First-principles data

compound & symmetry & theory & theoretical electronic band gap [eV] & measured \\
\hline
intermetallic Rh3AuZn2 & P4/mmm, tetragonal & DFT-PBEsol & 0.00 & - \\
intermetallic La2Rh & P-3m1, trigonal & rev-vdW-DF2 & 0.00 & - \\
sodium yttrium ruthenium hydride NaYRuH6 & F-43m, cubic & TM & 2.71 & - \\
weberite-type La3TaO7 & Cmcm, orthorhombic & r²SCAN0+SOC & 6.06 & band gap = 4.6 eV (orthorhombic weberite) \\
intermetallic Ag5Pt & Pmmm, orthorhombic & AM05 & 0.00 & - \\
intermetallic NbCo2Cu & P4/mmm, tetragonal & LDA (VWN) & 0.00 & - \\
strontium yttrium silver selenide SrYAgSe3 & Cmcm, orthorhombic & DFT-HSE06 & 2.22 & - \\
CaPN & P21/m, monoclinic & PBE0 & 0.20 & - \\
ordered Sn0.6Ge0.4 & Imm2, orthorhombic & DFT-HSE06 & 0.00 & - \\
lithium indium aluminum chloride LiIn2AlCl6 & Fm-3m, cubic & DFT-HSE06 & 4.26 & - \\
CSi7 & I-42m & LDA+SOC & 0.28 & - \\
MgCuAl & Cmcm & DFT-HSE06 & 0.00 & - \\